First-principles data

compound & space group & theory & calculated largest energy gap near the Fermi level [eV] & calculated energy gap between occupied and unoccupied states [eV] \\
\hline
tetragonal NaAg₂AsO₄ & I-42m & DD-r2SCANH & 3.341 & 3.341 \\